Computed values

ZrO$_2$ in C2/m, monoclinic was studied in r2SCAN, where its shortest distance from Zr to another atom equals 1.928 Å.